First-principles data

With r²SCAN + SOC, we obtain for electrons in HfZrGe2O8 [I-4m2] a Seebeck coefficient S at T = 600 K and doping concentration 1e+18 cm⁻³ of -514 μV K⁻¹, a Seebeck coefficient S at T = 600 K and doping concentration 1e+19 cm⁻³ of -318 μV K⁻¹, a Seebeck coefficient S at T = 600 K and doping concentration 1e+20 cm⁻³ of -145 μV K⁻¹ and a Seebeck coefficient S at T = 600 K and doping concentration 1e+21 cm⁻³ of -77 μV K⁻¹.

With HSE06 + SOC, we obtain for n-type conduction in tetragonal K₅Te₃ [I4/m, #87] a Seebeck coefficient S at T = 600 K and doping concentration 1e+18 cm⁻³ of -567 μV K⁻¹, a Seebeck coefficient S at T = 600 K and doping concentration 1e+19 cm⁻³ of -381 μV K⁻¹ and a Seebeck coefficient S at T = 600 K and doping concentration 1e+20 cm⁻³ of -175 μV K⁻¹.

With HSE06 + SOC, we obtain for p-type conduction in triclinic C₁₀H₁₆Ag₂I₄N₄ [P-1, #2] a Seebeck coefficient S at T = 600 K and doping concentration 1e+18 cm⁻³ of 672 μV K⁻¹, a Seebeck coefficient S at T = 600 K and doping concentration 1e+19 cm⁻³ of 474 μV K⁻¹, a Seebeck coefficient S at T = 600 K and doping concentration 1e+20 cm⁻³ of 276 μV K⁻¹ and a Seebeck coefficient S at T = 600 K and doping concentration 1e+21 cm⁻³ of 79 μV K⁻¹.

With r²SCAN + SOC, we obtain for p-type conduction in half-Heusler LiAlSi (remark: The undoped crystal's own electrons and holes change the coefficient by 10 μV/K or more up to 10¹⁹ per cm³ at 600 K and up to 10²⁰ at 900 K, and the second set's often at heavier doping and lower temperature too. Those values hang on the gap, and on giving electrons and holes the same relaxation time. r2SCAN usually makes a gap too narrow. HSE06 gives these bands a gap of 0.47 eV) a Seebeck coefficient S at T = 600 K and doping concentration 1e+18 cm⁻³ of 110 μV K⁻¹, a Seebeck coefficient S at T = 600 K and doping concentration 1e+19 cm⁻³ of 330 μV K⁻¹, a Seebeck coefficient S at T = 600 K and doping concentration 1e+20 cm⁻³ of 200 μV K⁻¹ and a Seebeck coefficient S at T = 600 K and doping concentration 1e+21 cm⁻³ of 61 μV K⁻¹.

With r²SCAN + SOC, we obtain for holes in SrCaMgAs2 [Cmc21] a Seebeck coefficient S at T = 600 K and doping concentration 1e+18 cm⁻³ of 513 μV K⁻¹, a Seebeck coefficient S at T = 600 K and doping concentration 1e+19 cm⁻³ of 318 μV K⁻¹, a Seebeck coefficient S at T = 600 K and doping concentration 1e+20 cm⁻³ of 149 μV K⁻¹ and a Seebeck coefficient S at T = 600 K and doping concentration 1e+21 cm⁻³ of 65 μV K⁻¹.

With HSE06 + SOC, we obtain for electrons in Cu2CdSnTe3S [Cm] a Seebeck coefficient S at T = 600 K and doping concentration 1e+18 cm⁻³ of -430 μV K⁻¹, a Seebeck coefficient S at T = 600 K and doping concentration 1e+19 cm⁻³ of -240 μV K⁻¹ and a Seebeck coefficient S at T = 600 K and doping concentration 1e+20 cm⁻³ of -95 μV K⁻¹.

Calculations on n-type conduction in trigonal LaAlTeO₆ [P-31c, #163] with r²SCAN + SOC yield a Seebeck coefficient S at T = 600 K and doping concentration 1e+18 cm⁻³ of -553 μV K⁻¹, a Seebeck coefficient S at T = 600 K and doping concentration 1e+19 cm⁻³ of -356 μV K⁻¹, a Seebeck coefficient S at T = 600 K and doping concentration 1e+20 cm⁻³ of -174 μV K⁻¹ and a Seebeck coefficient S at T = 600 K and doping concentration 1e+21 cm⁻³ of -66 μV K⁻¹.

Calculations on electrons in Sc2OSe2 [C2/m] with r²SCAN + SOC yield a Seebeck coefficient S at T = 600 K and doping concentration 1e+18 cm⁻³ of -638 μV K⁻¹, a Seebeck coefficient S at T = 600 K and doping concentration 1e+19 cm⁻³ of -440 μV K⁻¹, a Seebeck coefficient S at T = 600 K and doping concentration 1e+20 cm⁻³ of -246 μV K⁻¹ and a Seebeck coefficient S at T = 600 K and doping concentration 1e+21 cm⁻³ of -82 μV K⁻¹.

Calculations on n-type conduction in hexagonal CaZnGe [P-6m2, #187] with r²SCAN + SOC (remark: The undoped crystal's own electrons and holes change the coefficient by 10 μV/K or more up to 10²¹ per cm³ at 300 K, up to 10²¹ at 600 K and up to 10²¹ at 900 K, and the second set's often at heavier doping and lower temperature too. Those values, of which some even have their sign reversed, hang on the overlap, and on giving electrons and holes the same relaxation time. r2SCAN can close a real gap. HSE06 gives these bands no gap) yield a Seebeck coefficient S at T = 600 K and doping concentration 1e+18 cm⁻³ of -7 μV K⁻¹, a Seebeck coefficient S at T = 600 K and doping concentration 1e+19 cm⁻³ of -7 μV K⁻¹, a Seebeck coefficient S at T = 600 K and doping concentration 1e+20 cm⁻³ of -7 μV K⁻¹ and a Seebeck coefficient S at T = 600 K and doping concentration 1e+21 cm⁻³ of -6 μV K⁻¹.

Calculations on electrons in SrSnTe2 [P4/mmm] with HSE06 + SOC yield a Seebeck coefficient S at T = 600 K and doping concentration 1e+18 cm⁻³ of -397 μV K⁻¹, a Seebeck coefficient S at T = 600 K and doping concentration 1e+19 cm⁻³ of -226 μV K⁻¹ and a Seebeck coefficient S at T = 600 K and doping concentration 1e+20 cm⁻³ of -128 μV K⁻¹.

Calculations on p-type conduction in 4H-tin(IV) selenide with HSE06 + SOC yield a Seebeck coefficient S at T = 600 K and doping concentration 1e+18 cm⁻³ of 710 μV K⁻¹, a Seebeck coefficient S at T = 600 K and doping concentration 1e+19 cm⁻³ of 512 μV K⁻¹, a Seebeck coefficient S at T = 600 K and doping concentration 1e+20 cm⁻³ of 318 μV K⁻¹ and a Seebeck coefficient S at T = 600 K and doping concentration 1e+21 cm⁻³ of 149 μV K⁻¹.

With r²SCAN + SOC, we obtain for electrons in La2OSeF2 [R-3m] a Seebeck coefficient S at T = 600 K and doping concentration 1e+18 cm⁻³ of -676 μV K⁻¹, a Seebeck coefficient S at T = 600 K and doping concentration 1e+19 cm⁻³ of -477 μV K⁻¹, a Seebeck coefficient S at T = 600 K and doping concentration 1e+20 cm⁻³ of -281 μV K⁻¹ and a Seebeck coefficient S at T = 600 K and doping concentration 1e+21 cm⁻³ of -102 μV K⁻¹.

With HSE06 + SOC, we obtain for p-type conduction in tetragonal Hg₃BeTe₄ [I-42m, #121] a Seebeck coefficient S at T = 600 K and doping concentration 1e+18 cm⁻³ of 522 μV K⁻¹, a Seebeck coefficient S at T = 600 K and doping concentration 1e+19 cm⁻³ of 331 μV K⁻¹, a Seebeck coefficient S at T = 600 K and doping concentration 1e+20 cm⁻³ of 159 μV K⁻¹ and a Seebeck coefficient S at T = 600 K and doping concentration 1e+21 cm⁻³ of 50 μV K⁻¹.

With r²SCAN + SOC, we obtain for n-type conduction in dolomite calcium magnesium carbonate a Seebeck coefficient S at T = 600 K and doping concentration 1e+18 cm⁻³ of -701 μV K⁻¹, a Seebeck coefficient S at T = 600 K and doping concentration 1e+19 cm⁻³ of -503 μV K⁻¹, a Seebeck coefficient S at T = 600 K and doping concentration 1e+20 cm⁻³ of -308 μV K⁻¹ and a Seebeck coefficient S at T = 600 K and doping concentration 1e+21 cm⁻³ of -137 μV K⁻¹.

Calculations on n-type conduction in spinel MgRh₂O₄ with r²SCAN + SOC yield a Seebeck coefficient S at T = 600 K and doping concentration 1e+18 cm⁻³ of -685 μV K⁻¹, a Seebeck coefficient S at T = 600 K and doping concentration 1e+19 cm⁻³ of -486 μV K⁻¹, a Seebeck coefficient S at T = 600 K and doping concentration 1e+20 cm⁻³ of -291 μV K⁻¹ and a Seebeck coefficient S at T = 600 K and doping concentration 1e+21 cm⁻³ of -120 μV K⁻¹.

Calculations on holes in Sr6YSc(BO3)6 [R-3] with HSE06 + SOC (remark: The holes are so heavy that they may hop rather than move in bands, which the calculation assumes) yield a Seebeck coefficient S at T = 600 K and doping concentration 1e+18 cm⁻³ of 815 μV K⁻¹, a Seebeck coefficient S at T = 600 K and doping concentration 1e+19 cm⁻³ of 616 μV K⁻¹, a Seebeck coefficient S at T = 600 K and doping concentration 1e+20 cm⁻³ of 418 μV K⁻¹ and a Seebeck coefficient S at T = 600 K and doping concentration 1e+21 cm⁻³ of 217 μV K⁻¹.